First-principles data

- Cd1 Mg1 S1 Se1 [Pmc21], As_Se, sublattice concentration 1/8: hybrid DFT (HSE06) a-axis length 4.148 angstrom, unit-cell parameter b 7.302 angstrom, c-axis lattice parameter 6.835 angstrom, average of the 4 shortest interatomic distances from the doping site 2.657 angstrom, volume change per atom 0.360 %
- Ca2 Mg9 Sr1 [R-3m], Y_Ca, sublattice concentration 1/8: AM05 (remark: doubtful: it includes the strain energy of another functional's geometry) substitution energy E_sub 0.12 eV
- Ge1 Hg1 Sb2 [I-42d], Al_Ge, sublattice concentration 1/10: DFT (r2SCAN) substitution energy E_sub -0.47 eV
- Rh5 Si1 Zr1 [P4/mmm], Pd_Rh (11-fold site), sublattice concentration 1/20: DFT (r2SCAN) substitution energy E_sub -0.11 eV
- In1 Sb1 Se1 Te2, two-dimensional crystal: HSEsol (remark: doubtful) electron affinity (EA) 4.93 eV
- ordered LiBr0.5I0.5 [I-42d], (110) surface plane, 8.6 Å thick film: DFT (r2SCAN) γ_surf 0.18 J/m²
- Cu1 Hf1 Pd1, thin film exposing the (110) face, thickness ≈ 7 Å: DFT (PBEsol) N(E) within ~0.2 eV of E_F 0.637 states/eV per atom
- Cr1 Fe3 Nb2 [P63/mmc]: DFT (PBEsol) E_f -0.17 eV per atom